Computed values

According to GFN1-xTB (tight binding), Pd has a ΔE vs. HCP of -11.10 meV atom⁻¹.